Simulation summary

With HSE06, we obtain for MnAlSi [Pnma, No. 62] a calculated E_g^dir of 2.21 eV and a calculated band gap including spin-orbit coupling of 1.93 eV. Calculations on La3UO6Cl3 [P6_3/m, No. 176] with HSE06 yield a calculated E_g^dir of 3.15 eV, a calculated band gap including spin-orbit coupling of 3.01 eV and a calculated SOC-corrected minimum direct gap of 3.01 eV. With HSE06, we obtain for TlIn2PuI6 [R3] a calculated E_g^dir of 2.04 eV. Calculations on YTi2O5 [Pmmn, No. 59] with HSE06 yield a calculated E_g^dir of 0.52 eV.